First-principles data

With LAK, we obtain for Zn2SiTe4 (No. 121) an average electron effective mass of 0.65 m_0.
With DFT-HSE06, we obtain for InNbO4 (No. 14) a computed direct gap E_g,dir of 3.526 eV.
Calculations on NbAl (No. 227) (fixed WAl cell) with DFT-PBEsol yield an average DOS within approximately ±0.2 eV of the Fermi level of 0.819 states/eV per atom and a Fermi velocity averaged over the Fermi surface of 3.920 10⁵ m/s.
With PET-OMat-S (machine-learned potential), we obtain for AgMnInSe3 (No. 1) a bulk modulus of 45 GPa.